Simulation summary

compound	case	theory	remark	result
Be atom inserted into amorphous Ta50Si20N30	largest interstitial voids as initial sites, relaxed, arithmetic mean over sites	r2SCAN meta-GGA	this method missed its lab check; a learned potential made the glass; single hops understate the barrier to diffusion	lowest barrier for a single hop 0.98 eV; transition-state solution energy for the easiest hop, relative to bulk beryllium 1.15 eV
Mg atom inserted into amorphous Pd80Si20	largest interstitial voids as initial sites, relaxed, arithmetic mean over sites	PBEsol on r2SCAN geometries	the same calculation in r2SCAN missed its lab check; a learned potential made the glass; other atoms move most in some hops; single hops understate the barrier to diffusion	lowest barrier for a single hop 1.00 eV
Hf atom inserted into amorphous Ti35Al15N50	largest interstitial voids as initial sites, relaxed, arithmetic mean over sites	RPBE on r2SCAN geometries	the same calculation in r2SCAN missed its lab check; a learned potential made the glass; other atoms move most in some hops; single hops understate the barrier to diffusion	lowest barrier for a single hop 1.95 eV
an extra Sb atom in amorphous Pd80Si20	relaxed from the largest voids, mean over sites	PBEsol on r2SCAN geometries	the same calculation in r2SCAN missed its lab check; a learned potential made the glass; single hops understate the barrier to diffusion	lowest barrier for a single hop 1.05 eV
an extra P atom in amorphous Ru50Ta50	relaxed from the largest voids, mean over sites	PBEsol on r2SCAN geometries	the same calculation in r2SCAN missed its lab check; a learned potential made the glass; single hops understate the barrier to diffusion	lowest barrier for a single hop 1.12 eV
Mg atom inserted into amorphous ZrB2	largest interstitial voids as initial sites, relaxed, arithmetic mean over sites	PBEsol on r2SCAN geometries	the same calculation in r2SCAN missed its lab check; a learned potential made the glass; single hops understate the barrier to diffusion	lowest barrier for a single hop 2.72 eV; transition-state solution energy for the easiest hop, relative to bulk magnesium 3.79 eV